compound; system; functional; remark; result
RuAl(110) (clean surface); "surface Ru atom (bonded to 6 Al and 4 Ru, and to N of the adsorbate; 0.2 Å above the adsorbate-free surface's top heavy atom; one of 2 alike) beside intact adsorbed SiMe2(NMe2)2, adsorption density 1.00 nm⁻²"; RPBE ΔSCF on r2SCAN+rVV10 geometries; "its lab check passed, but had no case like this; its calibration, in a metal, may not carry over"; Ru 3d5/2 binding energy (referenced to the Fermi level, calibrated to one measured line) 278.84 eV
Ru(0001) (clean surface); "surface Ru atom (bonded to 9 Ru, and to N of the adsorbate; level with the adsorbate-free surface's top heavy atom) beside the adsorbed product of the step aniline → NHPh* + H* (aniline dissociates at a bond to H), adsorption density 0.99 nm⁻²"; r2SCAN ΔSCF on r2SCAN+rVV10 geometries; "its lab check passed, but had no case like this; the product may have lower forms"; "Ru 3d5/2 binding energy (referenced to the Fermi level, calibrated to one measured line) 279.87 eV; ΔEB(Ru 3d5/2) relative to the substrate line -0.12 eV; Ru 3d5/2 CLS in the initial-state approximation, relative to the substrate peak -0.07 eV; Ru 3d5/2 core-level shift from the substrate line (final-state part only) -0.05 eV"